Computed values

crystal; symmetry; system; method; remark; result; experiment
VCu2Au; P63/mmc; -; r2SCAN; -; formation energy 0.12 eV atom⁻¹; -
In3 O5; P1, No. 1; -; r2SCAN; -; volume per atom 13.2 Å³ per atom; -
Rh2 Se1 Si2; P2₁, No. 4; -; r²SCAN+rVV10; -; volume per atom 17.7 Å³ per atom; -
wurtzite MgSe; P6₃mc, No. 186; -; the relaxation of a second structure type (r²SCAN); -; "E_g(rock salt) − E_g(starting phase) at the DFT level -0.88 eV; change in volume ΔV/V_0 upon conversion to the B1 (rock salt) phase -22.1 %"; -
Al2 C1 Nb3; P4₁32, No. 213; -; r²SCAN+DMFT at 600 K with a fixed double counting, paramagnetic; -; "PM-state E_gap (DMFT) 0.0 eV; DMFT mass enhancement 1.10; DMFT electronic specific heat coefficient per formula unit 3.8 mJ/(mol K²); largest instantaneous local magnetic moment along one axis from DMFT 1.68 μB; largest long-lived local moment along one axis in paramagnetic DMFT 0.00 μB"; -
Ni2 S5 Y2; Cmc2₁, No. 36; -; r²SCAN+rVV10; -; "D_calc 4.73 g/cm^3; signed distance to the hull of all other phases (positive above) 75 meV atom⁻¹; E_coh 5.26 eV atom⁻¹"; -
ReMnGe2; C2/m; -; r2SCAN; -; "D_calc 10.37 g/cm^3; signed distance to the hull of all other phases (positive above) 114 meV atom⁻¹; E_coh 4.60 eV atom⁻¹; D(E_F) 0.54 per eV per atom"; -
Bi2Se3; Fd-3m; -; r²SCAN+D4; -; "G 3 GPa; elastic modulus 8 GPa"; Bi2Se3 (R-3m): Young's modulus = 70 GPa (film, on c-plane sapphire, approximate, Berkovich nanoindentation)
WSi; P-6m2; -; r2SCAN; -; "D_calc 11.86 g/cm^3; signed distance to the hull of all other phases (positive above) 196 meV atom⁻¹; E_coh 6.36 eV atom⁻¹; D(E_F) 0.30 per eV per atom"; -
F13 Ge2 Sc2 Te1; P1̄, No. 2; -; G0W0@HSE06; -; "minimum direct G0W0 band gap (HSE06 starting point) 0.91 eV; difference between the lowest direct and fundamental band gaps (E_dir − E_g) from G₀W₀ on top of HSE06 0.02 eV"; -
Ta3 W1; P4/mmm, No. 123; -; r²SCAN, from the Fermi surface; -; average plasma frequency 6.69 eV; -
Bi1 Nb1 Sn2; C2/m, No. 12; -; r²SCAN+rVV10; -; volume per atom 25.8 Å³ per atom; -
Bi1 Mo1 Sb1 Se5; P3, No. 143; -; r²SCAN+rVV10; -; "D_calc 6.55 g/cm^3; signed distance to the hull of all other phases (positive above) 51 meV atom⁻¹; E_coh 3.57 eV atom⁻¹"; -
Ca1 S2 Zn1; Cmc2₁, No. 36; -; r2SCAN; -; volume per atom 20.7 Å³ per atom; -
Nb1 O4 Pd1; P2₁/c, No. 14; -; r2SCAN; -; volume per atom 11.8 Å³ per atom; -
N3 O3 Y1 Zr3; I2₁3, No. 199; -; r2SCAN; -; "G 86 GPa; elastic modulus 225 GPa"; -
BeBH4; C2/m; -; r2SCAN; the crystal is unstable; H₂ removal energy averaged over the entire H₂ content 0.07 eV per molecule; -
(101̄2) C3 Ga1 Mn2 Ti2 surface; P6₃/mmc, No. 194; -; r2SCAN; -; vacuum work function 4.09 eV; -
Ni2 O5 Zn2; P1̄, No. 2; -; r²SCAN+U; -; formation energy -1.27 eV atom⁻¹; -
Fe2O2(OH)2·H2O; P21; -; r²SCAN+U+rVV10; -; "G 53 GPa; elastic modulus 135 GPa"; -
Lu1 Mn4 Si2; P4₂/mnm, No. 136; -; r2SCAN; -; calculated electronic band gap 0.00 eV; -
TlZr3F13; P-3m1; (0001) surface; r²SCAN+rVV10; -; E_surf 0.25 J/m^2; -
B2 C5 Li1 N1; Pnma, No. 62; -; diffusion Monte Carlo on cohesion (with LDA's fixed nodes, against r²SCAN); -; diffusion Monte Carlo correction to the cohesive energy -0.04 eV atom⁻¹; -
MgAl2TiO6; R3; -; r2SCAN; -; formation energy -3.23 eV atom⁻¹; -
Na4 Nb1 O5; C2/c, No. 15; start: HSE06; spin-polarised G0W0@HSE06; -; onset of empty d states above E_C in HSE06-based G0W0 3.68 eV; -
PtSi2O6; P-1; -; r²SCAN+rVV10; -; net spin moment 0.00 μ_B/atom; -
O6 Tb1 V1 Zr1; P2/c, No. 13; -; r2SCAN; -; volume per atom 12.0 Å³ per atom; -
MnInAl2; P4/mmm; -; r2SCAN; -; volume per atom 17.6 Å³ per atom; -
C4 N8 Ti3; P6₃/mmc, No. 194; -; r2SCAN; the magnetic order is undecided; net spin moment 0.00 μ_B/atom; -
Ag1 Cu1 F12 K4 Si1; I4₁md, No. 109; -; r²SCAN+U+rVV10; -; net spin moment 0.00 μ_B/atom; -
Fe3 Ta1; P4/mmm, No. 123; -; r2SCAN; the magnetic order is undecided; net spin moment 1.47 μ_B/atom; -
Ru1 Si3; P1̄, No. 2; -; r2SCAN; -; "D_calc 4.69 g/cm^3; signed distance to the hull of all other phases (positive above) 111 meV atom⁻¹; E_coh 5.39 eV atom⁻¹; D(E_F) 0.11 per eV per atom"; -